Calculated properties

Compound, Space group, System, Theory, Theoretical VBM–CBM gap [eV], measured
Y2Co4AlGa3, Amm2, keeping the Y2Rh4AlGa3 lattice, HSEsol, 0.0, -
Ba2HgSOBr2, Cm, -, mBEEF, 3.3, -
CdHg3O4, Pm, "biaxial ε_∥ = +1%, (010) plane", HSE06+D3(BJ), 1.4, -
MgO, Fm-3m, +1.5% shear strain between [001] and [110], DFT-PBEsol, 4.6, "unstrained MgO (rock-salt, Fm-3m): band gap 7.8 eV (approximate)"